compound, space group, functional, reflectivity at 450 nm [%], reflectivity at 550 nm [%], reflectivity at 633 nm [%], reflectivity at 650 nm [%]
Fe5Si3, Im-3m, r2SCAN meta-GGA, 54, 55, 59, 58
InAuSr3, C2/m, r2SCAN meta-GGA, 56, 56, 60, 60
In5Ag4Sr2, Immm, r2SCAN meta-GGA, 67, 70, 69, 70
Cu2Zr3, I4/mmm, r2SCAN meta-GGA, 53, 58, 58, 58
MgRh3B2, P6/mmm, r2SCAN meta-GGA, 43, 53, 55, 55
IrRh4Ca2B4, Fmmm, r2SCAN meta-GGA, 44, 47, 55, 55
La5Sb4S, Immm, r2SCAN+rVV10, 36, 35, 34, 35
GaZnCa2, Amm2, r2SCAN meta-GGA, 55, 52, 66, 66
Sn2Ba6OS, Fm-3m, r2SCAN+rVV10, 32, 42, 42, 41
AlCu3Sc4, P4/mmm, r2SCAN meta-GGA, 40, 41, 45, 45
Y2AgAu3Al4, P-4m2, r2SCAN meta-GGA, 45, 43, 57, 58
Zn7AuCu5, Imm2, r2SCAN meta-GGA, 74, 73, 74, 74
Nd3Tl, Pm-3m, r2SCAN meta-GGA, 49, 63, 64, 65
Cu6Hf2Y, P6/mmm, r2SCAN meta-GGA, 47, 65, 70, 69
YRh2In5, Immm, r2SCAN meta-GGA, 51, 56, 57, 56
Rh3RuSr2Si4, P-4m2, r2SCAN meta-GGA, 40, 43, 45, 45
RhTbSi3, I4mm, r2SCAN meta-GGA, 54, 54, 56, 57
Sn2Rh2Ca, P4/nmm, r2SCAN meta-GGA, 45, 55, 62, 64
IrRhSrSi2, I-4m2, r2SCAN meta-GGA, 38, 42, 43, 45
Sn2Al3ZnY3, P-62m, r2SCAN meta-GGA, 56, 57, 58, 58
BaAu3P, Cmcm, r2SCAN meta-GGA, 42, 48, 50, 49
Ir9LaSr2, R-3m, r2SCAN meta-GGA, 61, 63, 68, 68
Al7AuSr2, P-4m2, r2SCAN meta-GGA, 61, 61, 58, 58
PdCa4N, C2/c, r2SCAN meta-GGA, 26, 35, 41, 44
InPd6Fe, P4/mmm, r2SCAN meta-GGA, 64, 66, 66, 66
SnMgSc6, P4/mmm, r2SCAN meta-GGA, 41, 47, 53, 54
Sc3BC3, Cmcm, r2SCAN meta-GGA, 31, 32, 36, 37
SrRh2Ga5, Immm, r2SCAN meta-GGA, 56, 58, 61, 62
Ta5Ge3, I4/mcm, r2SCAN meta-GGA, 50, 52, 55, 55
NbMo4, C2/m, r2SCAN meta-GGA, 60, 60, 60, 60
AgPt2Ti2, P4/mbm, r2SCAN meta-GGA, 43, 53, 54, 54
HgSn2As2, R-3m, r2SCAN+rVV10, 68, 62, 50, 48